Q: What does r2SCAN+U give for Ti11NiO24(100) surface (space group Immm, No. 71) (on: anion)?
A: The E_ads(H) on an anion is -2.76 eV.

Q: What does r2SCAN give for Pr2O2Te (space group I4/mmm)?
A: The weighted surface energy of the Wulff shape is 0.78 J m⁻², the ECS flatness is 1.41, the crystal elongation from the Wulff construction is 1, the sphericity of the Wulff shape is 0.89 and the energy of formation of a 5 nm nanocrystal is -2.991 eV atom⁻¹.

Q: What does r2SCAN give for Zr3SiO8(100) surface (space group I-42m, No. 121)?
A: The surface formation energy is 1.50 J m⁻².

Q: What does r2SCAN give for the (110) surface of Cd15PbGe8Si8P32 (space group P2)?
A: The surface formation energy is 0.72 J m⁻².

Q: What does r2SCAN give for Zr5Sc3Li2N9 (space group P2/m, No. 10)?
A: The bulk modulus B is 205 GPa.

Task: estimate the r2SCAN result for Zn3Cd2O5(010) surface (space group Pna2_1, No. 33).
Answer: surface formation energy 1.06 J m⁻²

Task: estimate the r2SCAN result for a He interstitial defect (He_i) in Zr4CN (space group I4_1md, No. 109) (remark: in a cell of 12 atoms).
Answer: binding energy (BE) of one additional He atom -2.38 eV and ΔV on adding one He atom 2.9 Å3

Task: estimate the r2SCAN result for a neutral O vacancy in hexagonal BaAl2O4 (space group P63) (O-rich).
Answer: E_f 6.38 eV

Task: estimate the r2SCAN result for full-Heusler AlTiRu2(110) surface.
Answer: work function φ 4.59 eV

Q: What does r2SCAN give for PtCa4Ge3 (space group Imm2, No. 44)?
A: The V/N is 24.7 A^3/atom.

Q: What does r2SCAN give for Sr2Cu2ThS5 (space group C2/m)?
A: The shear modulus of elasticity is 27 GPa and the Young's modulus of elasticity is 69 GPa.

Q: What does r2SCAN+rVV10 give for the (110) surface of SnWO4 (space group Pbcn)?
A: The surface formation energy is 0.25 J m⁻².

Task: estimate the r2SCAN result for a H interstitial defect (H_i) in SrB12O19 (space group Pmn2_1, No. 31).
Answer: binding energy (BE) of one additional H atom -3.19 eV, ΔV on adding one H atom 6.1 Å3 and change in total magnetic moment of the cell on adding one H atom 1 μ_B

Task: estimate the r2SCAN result for InPdLa (space group P-62m, No. 189).
Answer: bulk modulus B 80 GPa

Task: estimate the r2SCAN result for ZrOs2Si (space group Fm-3m, No. 225).
Answer: ion-clamped dielectric constant (r²SCAN) 22.51

Task: estimate the r2SCAN+rVV10 result for CaBiMn2GaO8 (space group P21/m).
Answer: ΔHf -2.18 eV atom⁻¹

Task: estimate the r2SCAN+U result for Mg8TiMo15O32 (space group C2/m).
Answer: shear modulus of elasticity 46 GPa and Young's modulus of elasticity 126 GPa

Task: estimate the r2SCAN+U with independent particles and HSE06's gap, at long wavelengths result for Mo7WY8O24 (space group P1, No. 1) (gap: HSE06, wavelength: 589, thickness: 500).
Answer: index of refraction n(λ → ∞) at the independent-particle level 2.30 and independent-particle birefringence Δn in the long-wavelength limit 0.089

Task: estimate the RPBE against the same mixture result for Mg23Tb6 (space group Fm-3m, No. 225) (compare: mixture).
Answer: RPBE formation energy with respect to the mixture of competing phases 12 meV/atom

Q: What does r2SCAN give for the (111) surface of CaReO4 (space group P21/c)?
A: The surface formation energy is 0.68 J m⁻².

Task: estimate the HSE06 result for Tl2Ta4O11 (space group C2/c).
Answer: V/N 12.7 A^3/atom

Task: estimate the r2SCAN result for IGZO (ZnInGaO4) (space group P2/m, No. 10).
Answer: ΔHf -1.85 eV atom⁻¹

Task: estimate the r2SCAN result for SrMg3Hf4O12 (space group R3).
Answer: magnetic moment 0.00 Bohr magnetons per atom

Task: estimate the r2SCAN result for Na2Lu4Si8PN17 (space group P1).
Answer: ion-clamped dielectric constant (r²SCAN) 4.40